When zinc monoarsenide (Pbca, no. 61) (uniaxial strain ∥ [010]: -0.8%) is calculated with PET-MAD-S 1.6 (machine-learned potential), the energy relative to the unstrained cell is 0.479 meV/atom and the uniaxial stress, positive in tension is -0.952 GPa.